At the HSE06+D3(BJ) level, C5P4 [R3c] (at 0.5 GPa) (remark: without LO-TO splitting) shows a highest optical phonon frequency at Γ of 1604 cm^-1.
At the DFT-r2SCAN level, YbNi4Cd [F-43m] (-2% biaxial strain in the (111) plane) (remark: without LO-TO splitting) shows a highest optical phonon frequency at Γ of 325 cm^-1.